Calculated properties

| Compound | Case | Method | C-Zn MBO (additional reactant–reactant bond) | net charge of the first reactant fragment from Hirshfeld population analysis [e] |
|---|---|---|---|---|
| the reactant complex of the gas-phase ligand exchange Sc(C2H5)2Cl + Zn(C2H5)2 → Sc(C2H5)3 + Zn(C2H5)Cl | singlet | ωB97X-D3(BJ) | 0.40 | -0.10 |